First-principles data

MoSeTe in P-3m1, 2D sheet, layer count 3 by rSCAN (remark: doubtful) → E<sub>vac</sub> − E<sub>CBM</sub> 3.7 eV
LuScO3 in P3m1, (11-20) surface, 6.9 Å film by LDA → E<sub>vac</sub> − E<sub>CBM</sub> 2.1 eV